First-principles data

Crystal	Space group	Case	Theory	Remark	Result
hexagonal Pd2Si	P-62m	vacancy-mediated migration of Ag, on Pd's site, paired with a vacancy of Pd, rich limits set by the pure elements or spontaneous vacancies, ignoring other compounds	PBEsol on r²SCAN geometries	the same calculation in r2SCAN missed its lab check; diffusion in real samples may be far faster	activation energy of diffusion with equilibrium vacancies, Pd-rich 3.15 eV; activation energy of diffusion with equilibrium vacancies, Si-rich 2.00 eV
MoP	P-6m2	Si migration by the vacancy mechanism, on Mo's site, paired with a vacancy of Mo, rich limits set by the pure elements or spontaneous vacancies, ignoring other compounds	RPBE on r²SCAN geometries	the same calculation in r2SCAN missed its lab check; a structure wasn't relaxed in its final electronic state; diffusion in real samples may be far faster	activation energy of diffusion with equilibrium vacancies, Mo-rich 4.91 eV; activation energy of diffusion with equilibrium vacancies, P-rich 3.66 eV
Ta2C	P-3m1	Au migration by the vacancy mechanism, on Ta's site, paired with a vacancy of Ta, rich limits set by the pure elements or spontaneous vacancies, ignoring other compounds	PBEsol on r²SCAN geometries	the same calculation in r2SCAN missed its lab check; diffusion in real samples may be far faster	activation energy of diffusion with equilibrium vacancies, Ta-rich 7.53 eV; activation energy of diffusion with equilibrium vacancies, C-rich 6.53 eV
cubic AlRu	Pm-3m	vacancy-mediated migration of Y, on Ru's site, paired with a vacancy of Ru, rich limits set by the pure elements or spontaneous vacancies, ignoring other compounds	PBEsol on r²SCAN geometries	the same calculation in r2SCAN missed its lab check; an upper bound; diffusion in real samples may be far faster	activation energy of diffusion with equilibrium vacancies, Ru-rich 3.78 eV; activation energy of diffusion with equilibrium vacancies, Al-rich 2.53 eV
Ti	P63/mmc	Sb migration by the vacancy mechanism, on Ti's site, paired with a vacancy of Ti	PBEsol on r²SCAN geometries	the same calculation in r2SCAN missed its lab check on differences between solutes	diffusion activation energy at the equilibrium vacancy concentration 2.66 eV; Q at fixed vacancy concentration 0.45 eV
Nb	Im-3m	Na migration by the vacancy mechanism, on Nb's site, paired with a vacancy of Nb	PBEsol on r²SCAN geometries	the same calculation in r2SCAN missed its lab check on differences between solutes	diffusion activation energy at the equilibrium vacancy concentration 3.02 eV; Q at fixed vacancy concentration 0.16 eV
hexagonal Os	P63/mmc	vacancy-mediated migration of Y, on Os's site, paired with a vacancy of Os	optB86b-vdW on r²SCAN geometries	the same calculation in r2SCAN missed its lab check on differences between solutes	diffusion activation energy at the equilibrium vacancy concentration 5.38 eV; Q at fixed vacancy concentration 2.08 eV
cubic HfC	Fm-3m	vacancy-mediated migration of W, on Hf's site, paired with a vacancy of Hf, rich limits set by the pure elements or spontaneous vacancies, ignoring other compounds	r2SCAN meta-GGA	this method missed its lab check; a lower path may be missing; diffusion in real samples may be far faster	activation energy of diffusion with equilibrium vacancies, Hf-rich 13.69 eV; activation energy of diffusion with equilibrium vacancies, C-rich 12.25 eV
hexagonal WC	P-6m2	vacancy-mediated migration of Zr, on W's site, paired with a vacancy of W, rich limits set by the pure elements or spontaneous vacancies, ignoring other compounds	RPBE on r²SCAN geometries	the same calculation in r2SCAN missed its lab check; may not be converged with the cell's size; diffusion in real samples may be far faster	activation energy of diffusion with equilibrium vacancies, W-rich 9.21 eV; activation energy of diffusion with equilibrium vacancies, C-rich 8.81 eV
orthorhombic NiSi	Pnma	vacancy-mediated migration of Be, on Si's site, paired with a vacancy of Si, axes b < a < c, rich limits set by the pure elements or spontaneous vacancies, ignoring other compounds	RPBE on r²SCAN geometries	the same calculation in r2SCAN missed its lab check; diffusion in real samples may be far faster	activation energy of diffusion with equilibrium vacancies, Ni-rich 1.53 eV; activation energy of diffusion with equilibrium vacancies, Si-rich 2.46 eV
TiTaN2	I41/amd	Cd migration by the vacancy mechanism, an ordered alloy, on N's site, paired with a vacancy of N	RPBE on r²SCAN geometries	the same calculation in r2SCAN missed its lab check; diffusion in real samples may be far faster	equilibrium-vacancy diffusion activation energy with the chemical potential set by N2 3.20 eV
orthorhombic TiSi	Pnma	vacancy-mediated migration of Y, on Ti's site, paired with a vacancy of Ti, axes b < c < a, rich limits set by the pure elements or spontaneous vacancies, ignoring other compounds	r2SCAN meta-GGA	this method missed its lab check; diffusion in real samples may be far faster	activation energy of diffusion with equilibrium vacancies, Ti-rich 6.65 eV; activation energy of diffusion with equilibrium vacancies, Si-rich 5.04 eV
cubic AlOs	Pm-3m	vacancy-mediated migration of Re, on Al's site, paired with a vacancy of Al, rich limits set by the pure elements or spontaneous vacancies, ignoring other compounds	PBEsol on r²SCAN geometries	the same calculation in r2SCAN missed its lab check; diffusion in real samples may be far faster	activation energy of diffusion with equilibrium vacancies, Os-rich 7.30 eV; activation energy of diffusion with equilibrium vacancies, Al-rich 8.00 eV
Ni2Si	Pnma	Na migration by the vacancy mechanism, on Ni's site, paired with a vacancy of Ni, axes b < a < c, rich limits set by the pure elements or spontaneous vacancies, ignoring other compounds	optB86b-vdW on r²SCAN geometries	the same calculation in r2SCAN missed its lab check; diffusion in real samples may be far faster	activation energy of diffusion with equilibrium vacancies, Ni-rich 2.31 eV; activation energy of diffusion with equilibrium vacancies, Si-rich 1.50 eV
orthorhombic RhSi	Pnma	vacancy-mediated migration of Au, on Rh's site, paired with a vacancy of Rh, axes b < a < c, rich limits set by the pure elements or spontaneous vacancies, ignoring other compounds	RPBE on r²SCAN geometries	the same calculation in r2SCAN missed its lab check; an upper bound; diffusion in real samples may be far faster	activation energy of diffusion with equilibrium vacancies, Rh-rich 5.19 eV; activation energy of diffusion with equilibrium vacancies, Si-rich 3.61 eV
hexagonal Hf	P63/mmc	vacancy-mediated migration of Ti, on Hf's site, paired with a vacancy of Hf	optB86b-vdW on r²SCAN geometries	the same calculation in r2SCAN missed its lab check on differences between solutes	diffusion activation energy at the equilibrium vacancy concentration 3.30 eV; Q at fixed vacancy concentration 0.98 eV
ZrB2	P6/mmm	In migration by the vacancy mechanism, on Zr's site, paired with a vacancy of Zr, rich limits set by the pure elements or spontaneous vacancies, ignoring other compounds	optB86b-vdW on r²SCAN geometries	the same calculation in r2SCAN missed its lab check; may not be converged with the cell's size; diffusion in real samples may be far faster	activation energy of diffusion with equilibrium vacancies, Zr-rich 10.42 eV; activation energy of diffusion with equilibrium vacancies, B-rich 7.26 eV
tetragonal Ti2CN	I41/amd	migration of the Mn_{Ti}–V_{Ti} pair, an ordered alloy	r2SCAN meta-GGA	this method missed its lab check; diffusion in real samples may be far faster	Q with thermal equilibrium vacancies (relative to bulk Ti) 9.55 eV
Ni2Al3	P-3m1	Rh migration by the vacancy mechanism, on Ni's site, paired with a vacancy of Ni, rich limits set by the pure elements or spontaneous vacancies, ignoring other compounds	r2SCAN meta-GGA	this method missed its lab check; diffusion in real samples may be far faster	activation energy of diffusion with equilibrium vacancies, Ni-rich 4.79 eV; activation energy of diffusion with equilibrium vacancies, Al-rich 3.19 eV
hexagonal Re	P63/mmc	vacancy-mediated migration of Cr, on Re's site, paired with a vacancy of Re	RPBE on r²SCAN geometries	the same calculation in r2SCAN missed its lab check on differences between solutes	diffusion activation energy at the equilibrium vacancy concentration 4.44 eV; Q at fixed vacancy concentration 1.31 eV
Mo2C	Pbcn	Os migration by the vacancy mechanism, on Mo's site, paired with a vacancy of Mo, axes a < c < b, rich limits set by the pure elements or spontaneous vacancies, ignoring other compounds	PBEsol on r²SCAN geometries	the same calculation in r2SCAN missed its lab check; diffusion in real samples may be far faster	activation energy of diffusion with equilibrium vacancies, Mo-rich 5.42 eV; activation energy of diffusion with equilibrium vacancies, C-rich 5.12 eV
tetragonal AlTiN2	I41/amd	migration of the Sb_{N}–V_{N} pair, an ordered alloy	r2SCAN meta-GGA	this method missed its lab check; diffusion in real samples may be far faster	equilibrium-vacancy diffusion activation energy with the chemical potential set by N2 6.66 eV
IrO2	P42/mnm	Pt migration by the vacancy mechanism, on Ir's site, paired with a vacancy of Ir, rich limits set by the pure elements or spontaneous vacancies, ignoring other compounds	optB86b-vdW on r²SCAN geometries	the same calculation in r2SCAN missed its lab check; a structure wasn't relaxed in its final electronic state; diffusion in real samples may be far faster	activation energy of diffusion with equilibrium vacancies, Ir-rich 7.53 eV; activation energy of diffusion with equilibrium vacancies, O-rich 4.69 eV
hexagonal AlTi2N	P63/mmc	vacancy-mediated migration of Bi, on Al's site, paired with a vacancy of Al	optB86b-vdW on r²SCAN geometries	the same calculation in r2SCAN missed its lab check; diffusion in real samples may be far faster	Q with thermal equilibrium vacancies (relative to bulk Al) 3.42 eV
RhAl	Pm-3m	Ni migration by the vacancy mechanism, on Rh's site, paired with a vacancy of Rh, rich limits set by the pure elements or spontaneous vacancies, ignoring other compounds	optB86b-vdW on r²SCAN geometries	the same calculation in r2SCAN missed its lab check; an upper bound; diffusion in real samples may be far faster	activation energy of diffusion with equilibrium vacancies, Rh-rich 4.94 eV; activation energy of diffusion with equilibrium vacancies, Al-rich 3.21 eV
cubic NiSi2	Fm-3m	vacancy-mediated migration of Ga, on Si's site, paired with a vacancy of Si, rich limits set by the pure elements or spontaneous vacancies, ignoring other compounds	RPBE on r²SCAN geometries	the same calculation in r2SCAN missed its lab check; an upper bound; diffusion in real samples may be far faster	activation energy of diffusion with equilibrium vacancies, Ni-rich 1.39 eV; activation energy of diffusion with equilibrium vacancies, Si-rich 1.86 eV
cubic TiRu	Pm-3m	vacancy-mediated migration of K, on Ti's site, paired with a vacancy of Ti, rich limits set by the pure elements or spontaneous vacancies, ignoring other compounds	r2SCAN meta-GGA	this method missed its lab check; may not be converged with the cell's size; an upper bound; diffusion in real samples may be far faster	activation energy of diffusion with equilibrium vacancies, Ru-rich 4.64 eV; activation energy of diffusion with equilibrium vacancies, Ti-rich 6.34 eV
orthorhombic ZrSi2	Cmcm	vacancy-mediated migration of Sb, on Si's site, paired with a vacancy of Si, axes c < a < b, rich limits set by the pure elements or spontaneous vacancies, ignoring other compounds	r2SCAN meta-GGA	this method missed its lab check; diffusion in real samples may be far faster	activation energy of diffusion with equilibrium vacancies, Zr-rich 0.84 eV; activation energy of diffusion with equilibrium vacancies, Si-rich 1.63 eV
V2N	P-31m	Mo migration by the vacancy mechanism, on V's site, paired with a vacancy of V, rich limits set by the pure elements or spontaneous vacancies, ignoring other compounds	r2SCAN meta-GGA	this method missed its lab check; a lower path may be missing; diffusion in real samples may be far faster	activation energy of diffusion with equilibrium vacancies, V-rich 5.25 eV; activation energy of diffusion with equilibrium vacancies, N-rich 3.61 eV
cubic Al2Pt	Fm-3m	vacancy-mediated migration of Mg, on Al's site, paired with a vacancy of Al, rich limits set by the pure elements or spontaneous vacancies, ignoring other compounds	r2SCAN meta-GGA	this method missed its lab check; diffusion in real samples may be far faster	activation energy of diffusion with equilibrium vacancies, Pt-rich 1.94 eV; activation energy of diffusion with equilibrium vacancies, Al-rich 3.39 eV
cubic RuSi	Pm-3m	vacancy-mediated migration of Os, starting from Os on Si's site and a vacancy of Si, whose lowest pair has Os moved to Ru's site, rich limits set by the pure elements or spontaneous vacancies, ignoring other compounds	RPBE on r²SCAN geometries	the same calculation in r2SCAN missed its lab check; may not be converged with the cell's size; diffusion in real samples may be far faster	activation energy of diffusion with equilibrium vacancies, Ru-rich 1.19 eV; activation energy of diffusion with equilibrium vacancies, Si-rich 1.66 eV